Computed values

HSE06-D3(BJ)//r2SCAN+rVV10 predicts that the ligand transfer F* + AlCl(CH3)2 → Cl* + AlF(CH3)2, which hands Cl to a top Ga atom (originally bonded to 3 F and 2 O) on β-Ga2O3(010) slab with a fluorinated surface holding 11.6 F per nm² (1.37 nm² surface cell) (remark: r2SCAN+rVV10 missed its lab check on barriers; a higher saddle may lie on the way; a lower path may exist; a more strongly bound state lies off this path; the ligand ends on another atom; the surface is metastable, as it has a lower form) has an overall barrier (largest rise from any state to a later one, desorption included) of 1.68 eV. HSE06 gives the vacancy–silicon complex (v_Y–Si_Y) in cubic Y2O3 (charge -1, spin 1/2, on the Y site with 6 O at a mean 2.28 Å and the Y site with 6 O at a mean 2.28 Å, about C1 symmetry, nucleus: O with 2 Y at 2.19 to 2.21 Å, with the most spin) (remark: this charge is never the stable one) a net p spin on the atom (in its PAW sphere) of 0.704 electrons.